Calculated properties

Compound & Case & Functional & Remark & Outward kinetic energy of the emitted sulfur atom far from the surface, estimated for a recoil of 7.471 eV [eV] & Outward kinetic energy of the emitted sulfur atom far from the surface, estimated for a recoil of 9.973 eV [eV] \\
\hline
S/Mo(100) at a coverage of 5.1 atoms/nm² & recoil ejection of S from the surface, kick along the outward normal to the S atom, which has 5 S-Mo bonds to the surface and is outermost, 0.79 nm² cell at 0 K & r²SCAN molecular dynamics & not checked against measurements & 0.26 & 2.84 \\